Calculated properties

Compound & System & Theory & Remark & Passivation reaction energy (negative if exothermic) exchanging atoms with grey As and Si (Fermi level at mid-gap of amorphous Si3N4) [eV] \\
\hline
Si dangling bond (backed by two N and one O) with As in place of the Si near the interface of SiO2 on Si3N4 & 0.7 Å into the a-Si$_3$N$_4$ from interface 2 & HISS & one site in one model; not checked against measurements & 1.17 \\